Simulation summary

* clean Ru(0001) surface versus an a-SiO2 surface with 4.1 OH groups per nm², initial uptake of bis(cyclopentadienyl)ruthenium after the inhibitor (dimethylamino)trimethylsilane (100 Pa; a full layer wherever it stays), precursor at 10 Pa: transition-state theory on rev-vdW-DF2//r2SCAN+rVV10 (no better than guessing on published processes) (remark: this method missed its lab check on sticking probabilities; first steps on ideal surfaces, not a film's selectivity; one patch of a glass that a learned potential made; the slab has a lower form; this approach missed its lab check on selectivity; uptake on Ru(0001) may be too high; uptake on SiO2 may be too high) log10[uptake rate on Ru(0001) / uptake rate on SiO2] at 150 °C 44.9, log10[uptake rate on Ru(0001) / uptake rate on SiO2] at 250 °C 36.4